DFT results

Task: estimate the r2SCAN+rVV10 result for SmHgW2O8 (P21/c).
Answer: B0 37 GPa

Task: estimate the r2SCAN result for the (113̄) surface of K₂HgZn₂SiTe₆ (C2/c) (remark: perhaps lowered by a distortion).
Answer: surface energy γ 0.3 J m⁻²

Q: What does linear response in r2SCAN give for LiMgAl6 (Fm-3m) (spin-orbit: if heavy)?
A: The r2SCAN electron-phonon coupling constant λ including any spin-orbit correction is 0.44.

Task: estimate the r2SCAN result for TiGe₇O₁₆ (Fmmm).
Answer: shear elastic modulus 143 GPa and Young's modulus (Y) 361 GPa

Task: estimate the r2SCAN result for Ag6ZnSi (P-6m2).
Answer: shear elastic modulus 16 GPa and Young's modulus (Y) 47 GPa

Q: What does r2SCAN+U+rVV10 give for PtVF₈ (Pmna)?
A: The B0 is 42 GPa.

Task: estimate the r2SCAN+rVV10 result for Tl₂ReTcSe₄ (R3̄).
Answer: crystal density 8.34 g/cm3, energy above the convex hull of competing phases 15 meV per atom and cohesion energy 4.27 eV/atom

Q: What does r2SCAN+rVV10 give for the (210) surface of Mg4MnTe4S (I-4)?
A: The surface energy γ is 0.5 J m⁻².

Task: estimate the r2SCAN+DMFT at 600 K with no U on the anions, paramagnetic, at long wavelengths result for monoclinic YNiO₃ (double counting: following, bands: r2scan, kelvin: 600, wavelength: 633).
Answer: n(ω→0) from DMFT 3.85

Task: estimate the r2SCAN result for Rb₂Au₅In₈ (P3̄m1).
Answer: shear elastic modulus 15 GPa and Young's modulus (Y) 40 GPa

Task: estimate the r2SCAN result for Na₂ZnSn₅ (C2).
Answer: calculated smallest direct band-gap energy Eg,dir 0.46 eV

Q: What does r2SCAN+rVV10 give for K₂Se₅ (P2₁2₁2₁)?
A: The ΔHf is -0.7 eV/atom.

Q: What does r2SCAN with the gap of HSE06, with independent particles give for SrZn2Ga2N4 (P4/m)?
A: The optical constant k of the film at 193 nm is 1.29 and the n_film(193 nm) is 2.64.

Task: estimate the r2SCAN result for the (201) surface of LiPd₃H₄ (Pbam).
Answer: workfunction 4.8 eV

Task: estimate the r2SCAN+U result for MnTiGeO₅ (P1̄).
Answer: maximum local magnetic moment 4.17 μ_B, saturation magnetic polarisation Js 0.00 T and energy gain of the FM state over the most stable alternative spin configuration -2 meV per magnetic atom

Task: estimate the r2SCAN+rVV10 result for Rb₄Ge₂Sb₂OS₇I₂ (P1).
Answer: ΔHf -1.0 eV/atom

Task: estimate the r2SCAN result for LuNi₂Cu₂Al (Cmmm).
Answer: electrical resistivity at 300 K 10 μΩ-cm

Task: estimate the r2SCAN result for Os₃PtCu (P3̄m1).
Answer: volume 14 Å³ per atom

Task: estimate the r2SCAN result for Zn₃Al (Pm3̄m).
Answer: crystal density 6.24 g/cm3, energy above the convex hull of competing phases 40 meV per atom, cohesion energy 1.96 eV/atom and density of states at the Fermi level 0.29 per eV per atom

Task: estimate the r2SCAN result for RaNbO₃ (P6₃/mmc).
Answer: magnetic moment per atom 0.0 μB per atom

Task: estimate the r2SCAN result for CaFe₃NiP₁₂ (R3̄).
Answer: ΔHf -0.5 eV/atom

Q: What does DD-r2SCANH with spin-orbit coupling give for SrWSiN4 (P63)?
A: The calculated band gap Eg is 4.5 eV.

Task: estimate the r2SCAN result for CsKHfMoN₄ (P2₁3) (temperature: 300).
Answer: largest principal value of the r2SCAN BTE lattice thermal conductivity tensor at 300 K 1.12 W m⁻¹ K⁻¹, isotope-pure κph at T = 300 K, averaged over directions (BTE, r2SCAN) 1.12 W m⁻¹ K⁻¹, four-phonon contribution to the total scattering rate of heat-carrying phonons at 300 K (BTE, r2SCAN) 16.2 %, mean free path above which phonons carry half of the heat at 300 K (Boltzmann transport, r²SCAN) 12.8 nm, r2SCAN phonon thermal conductivity in the a direction at 300 K from Boltzmann transport theory 1.12 W m⁻¹ K⁻¹ and κL along b at 300 K (r2SCAN, phonon BTE) 1.12 W m⁻¹ K⁻¹

Task: estimate the HSE06 result for Sb₃O₃(BO₃) (P2₁).
Answer: calculated band gap Eg 3.7 eV